First-principles data

Q: What does r2SCAN give for rhombohedral Cu2NiY in R3m?
A: The real part of the relative permittivity at 633 nm is -9.0 and the Im(ε) at 633 nm is 18.

Q: What does r2SCAN+rVV10 give for rhombohedral K2P in R-3m?
A: The electron density-of-states effective mass is 0.32 m_e, the effective density of states in the conduction band at room temperature is 4.5e+18 cm⁻³, the E_CB2 − E_CB1 is 1.66 eV, the effective mass of holes is 2.8 m_e, the effective hole mass for density of states calculations is 4.6 m_e and the N_v at room temperature is 2.5e+20 cm⁻³.

Task: estimate the r2SCAN result for BaPdSnSi2 in I4mm.
Answer: magnitude of the Pd quadrupole coupling constant 17.6 MHz, highest Pd NQR frequency 5.28 MHz, V_zz at the Sn nucleus -5.89 ×10²¹ V/m², η_Q(Sn) 0.00, V_zz at the Si nucleus 4.14 ×10²¹ V/m² and η_Q(Si) 0.25

Task: estimate the r2SCAN+rVV10 shifted to the HSE06 gap result for cubic Cs2I6KLu in Fm-3m.
Answer: direct absorption edge (α = 10 μm⁻¹) 4.91 eV, direct absorption coefficient at 589 nm 0.00 per μm and ideal solar cell efficiency for a 0.5 μm thick absorber with direct absorption only 0.0 %